With SCAN, we obtain for K4ZnP2 [R-3m] (remark: doubtful) a hole mass (harmonic mean over directions) of 2.709 m_e.
Calculations on W5GeSi2 [Ima2, no. 46] (+2.4% (100) biaxial strain) with DFT-PBEsol yield a lattice constant a of 4.859 Å, a lattice constant b of 9.891 Å, a lattice constant c of 9.903 Å, a density of 14.62 g/cm³, a mean distance to the nearest neighbour of 2.544 Å and a shortest distance from W to its first shell of neighbours of 2.430 Å.
With DFT (LDA), we obtain for AlB3N2P2 [P3m1, no. 156] a formation energy of -0.3 eV/atom.
With LDA (VWN), we obtain for Ag2LaLi [P4/mmm, no. 123] (uniaxial [110] strain of -0.8%) a density of states within about 0.2 eV of the Fermi level of 0.650 states/eV per atom and a mean Fermi velocity of 5.171 10⁵ m/s.
In the lab, P3N5 (amorphous) shows an optical gap of 5.1 eV (film, approximate value). With HSE06@PBE, we obtain for gamma-P3N5 [Imm2, no. 44] a theoretical band gap of 4.2 eV.
Calculations on VFe2Al [Fm-3m] with MACE-MPA-0 (machine-learned potential) yield a lowest optical phonon at the zone centre (negative if imaginary) of 247.8 cm⁻¹.
Calculations on CdB2I8 [P-3m1, no. 164] with DFT (LDA) yield a theoretical band gap of 0.5 eV.
With DFT (r2SCAN), we obtain for HfNiRbO4 [Imm2, no. 44] a largest spin moment on one atom of 1.910 μB.